Crystal  Symmetry  Case  Theory  Remark  Result
Bi1 In1 S2  R-3m  (0001) in-plane biaxial strain of +2.4%  PBEsol  -  average volume per atom 26 Å^3/atom
Se4 Ti1 W1  P2/m  -  SG4  doubtful: it includes the strain energy of another functional's geometry  heat of formation -0.7 eV atom⁻¹
Hf3 S8 Zr1  R-3m  -  PET-OMat-S (machine-learned potential)  doubtful: it includes the strain energy of another functional's geometry  heat of formation -1.6 eV atom⁻¹
B4 Ta3  Immm  -  MS-PBEl  -  mean density of states in a window of roughly ±0.2 eV centred on EF 0.262 states/eV per atom
Mg1 Pb1 S1 Se1  P-6m2  (0001) in-plane biaxial strain of +0.8%  LDA  -  average volume per atom 23 Å^3/atom
Mn5Fe  Cmmm  -  PET-OMat-S (machine-learned potential)  without LO-TO splitting  ω_max(Γ) 283 1/cm
Mg8SeTe7  Fmm2  +0.75% biaxial strain in the (100) plane  DD-RSH-CAM  -  computed lowest direct band-gap energy E_dir 3.439 eV
S3 Se1 Sn1 W1  -  sheet  PBEsol  -  heat of formation -0.3 eV atom⁻¹
Fe1 N1 Sc3  Pm-3m  -  r²SCAN  -  mean density of states in a window of roughly ±0.2 eV centred on EF 0.649 states/eV per atom; degree of spin polarisation around EF -10.51 %; VRH shear modulus G 71.10 GPa; VRH-averaged elastic modulus E 175.4 GPa; elastic constant C11 196.3 GPa; elastic constant C12 66.49 GPa
PbCd3S3Se  R3m  -  HSE06  -  heat of formation -0.6 eV atom⁻¹
Ba3CaCo2O8  P-3m1  -  HSE06  not the ground state; doubtful: it includes the strain energy of another functional's geometry  heat of formation -2.2 eV atom⁻¹
Al2 I1 Na1 S3  Cm  -  HSE06  -  heat of formation -1.2 eV atom⁻¹
Ni1 Te1 Tl1  C2/m  -  HSE06  -  average volume per atom 26 Å^3/atom
InSe  C2/m  -  rVV10  doubtful: it relaxed to a cell whose proportions differ from the given one's by over 8%  average volume per atom 28 Å^3/atom
LiNi5  P-62m  -  MS-PBEl  -  magnetic moment 0.5 μB/atom
Ga7N2P5  I-4m2  -  GFN1-xTB (tight binding)  -  average volume per atom 20 Å^3/atom